Crystal	Space group	System	Theory	Estimated relative weight of Ru states in the Fermi-level PDOS [%]	Estimated relative weight of Al states in the Fermi-level PDOS [%]	Estimated relative weight of N states in the Fermi-level PDOS [%]
ruthenium aluminide (RuAl)	Pm-3m	N atoms dispersed at random in the lattice interstices, defect-to-lattice-site ratio 11.8:100	r2SCAN on PBEsol geometries	96	0.0	4